Calculated properties

SiHCH3(ads) → CH3(ads) + SiH(ads) on mixed-terminated (Co/Si) CoSi(100) was studied in rev-vdW-DF2, where its transition-state C–Si bond length for the bond being broken equals 2.49 Å, its ν‡ (magnitude of the imaginary frequency, fixed slab) equals 92 1/cm, its total net Bader charge of the adsorbed species in the TS geometry equals 0.13 e and its ZPE correction to E_a,fwd equals -0.01 eV.